Formula; Space group; Method; Real permittivity ε′ at 633 nm; Optical dielectric constant (imaginary part, 633 nm)
Mg6NiRh5; Immm, orthorhombic; r2SCAN meta-GGA; -6.6; 14
Sr5Ga2Al3Sn; P-6m2, hexagonal; r2SCAN meta-GGA; 2.6; 21
YInAl2; P4/mmm, tetragonal; r2SCAN meta-GGA; 3.2; 42
Au2ZnIn2; Pmmn, orthorhombic; r2SCAN meta-GGA; -17; 21
Ti3CO2; Fddd, orthorhombic; r2SCAN meta-GGA; -12; 14
MnNiAl2; P4/mmm, tetragonal; r2SCAN meta-GGA; 3.6; 12
Sr2Pd4Sn3Sb; P-4m2, tetragonal; r2SCAN meta-GGA; -9.4; 9.7
Mg5Rh4Bi; P4/mmm; r2SCAN meta-GGA; -13; 14
BaCuSb3; Cmcm, orthorhombic; r2SCAN+rVV10; -2.5; 16
La6MgCo2; C2/m, monoclinic; r2SCAN meta-GGA; -3.6; 24
Rh6IrZn; C2/m, monoclinic; r2SCAN meta-GGA; -34; 34
TaNi2Te3; P21/m, monoclinic; r2SCAN+rVV10; 9.0; 15
CoNi2Pt; P4/mmm, tetragonal; r2SCAN meta-GGA; -10; 31
CaIr2Sb2; P4/nmm, tetragonal; r2SCAN meta-GGA; -4.2; 14
δ-WN; -; r2SCAN meta-GGA; -13; 4.6
Ca3IrIn3Sn2; P-62m, hexagonal; r2SCAN meta-GGA; 1.2; 22
ZrAu5; P-62m; r2SCAN meta-GGA; 6.1; 17
LaPt3Ge2; P63/mmc, hexagonal; r2SCAN meta-GGA; -1.7; 12
ZrRhGa; Pnma, orthorhombic; r2SCAN meta-GGA; 2.5; 21
LaMgCoGa2; P4/mmm, tetragonal; r2SCAN meta-GGA; 7.2; 20
δ-Ga; -; r2SCAN meta-GGA; -51; 29
Ta14WRu; Cmmm, orthorhombic; r2SCAN meta-GGA; -2.8; 17
La2RhZn16; R3m, rhombohedral; r2SCAN meta-GGA; -6.7; 25
Ta2Co3Ni3; Pmmm, orthorhombic; r2SCAN meta-GGA; 15; 45